Computed values

Calculations on the gas-phase dissociative ionization e⁻ + Nb(OEt)3 → Nb(OEt)2 + OEt⁺ (rearranged) + 2 e⁻ with r2SCAN-D4//ωB97X-D3(BJ) (remark: not checked against measurements) yield an E_th (thermochemical, 0 K) of 10.24 eV. With ωB97M-V//ωB97X-D3(BJ), we obtain for Br⁻ formation from gas-phase SBr by electron attachment with loss of atomic S (remark: not checked against measurements) an E_th (thermochemical, 0 K) of -0.73 eV. With PBE0-D3(BJ)//ωB97X-D3(BJ), we obtain for Cl⁻ production by DEA to gas-phase InFCl with InF as the neutral fragment (remark: not checked against measurements) an E_th (thermochemical, 0 K) of -1.72 eV. With CCSD(T)//ωB97X-D3(BJ), we obtain for the gas-phase dissociative ionization e⁻ + GaH2(NH2) → GaH2 + NH2⁺ + 2 e⁻ (remark: not checked against measurements) an E_th (thermochemical, 0 K) of 15.17 eV. With PBE0-D3(BJ)//ωB97X-D3(BJ), we obtain for the polar dissociation of an isolated SeO2Br2 molecule by electron impact to isomerized SeO2Br⁺ and Br⁻ (remark: not checked against measurements) an E_th (thermochemical, 0 K) of 7.45 eV. Calculations on O⁺ fragment ion production via e⁻ + CoOBr → CoBr + O⁺ + 2e⁻ in the gas phase with B2GP-PLYP-D3(BJ)//ωB97X-D3(BJ) (remark: not checked against measurements; spin-contaminated; an electronic state is unsure) yield an E_th (thermochemical, 0 K) of 18.49 eV. Calculations on the neutral H loss channel in DEA to gaseous C2H5Br leaving CH2BrCH2⁻ as a loosely bound complex (parent molecule: bromoethane) with CCSD(T)//ωB97X-D3(BJ) (remark: not checked against measurements) yield an E_th (thermochemical, 0 K) of 0.99 eV. Calculations on the gas-phase dissociative electron attachment e⁻ + SnCl2(OEt) → SnCl(OEt) + Cl⁻ with ωB97M-V//ωB97X-D3(BJ) (remark: not checked against measurements) yield an E_th (thermochemical, 0 K) of -1.78 eV. Calculations on the gas-phase dissociative electron attachment e⁻ + CrO2(OH) → CrO(OH) + O⁻ with CCSD(T)//ωB97X-D3(BJ) (remark: not checked against measurements; some of this molecule's thresholds have a large triples correction; spin-contaminated) yield an E_th (thermochemical, 0 K) of 3.58 eV. With PBE0-D3(BJ)//ωB97X-D3(BJ), we obtain for dissociative electron ionisation of isolated V(NH2)2 (products: V(NH2), NH2⁺, 2 e⁻) (remark: not checked against measurements) an E_th (thermochemical, 0 K) of 14.68 eV. With r2SCAN-D4//ωB97X-D3(BJ), we obtain for the gas-phase dissociative electron attachment e⁻ + Mo(NtBu)(NH2)2 → Mo(NtBu)(NH2)⁻ + NH2 (remark: not checked against measurements; a ground state's spin is unsure) an E_th (thermochemical, 0 K) of 2.68 eV. Calculations on the gas-phase dissociative ionization e⁻ + ZrCp2Cl2 → ZrCpCl2 + Cp⁺ + 2 e⁻ with r2SCAN-D4//ωB97X-D3(BJ) (remark: not checked against measurements) yield an E_th (thermochemical, 0 K) of 11.73 eV.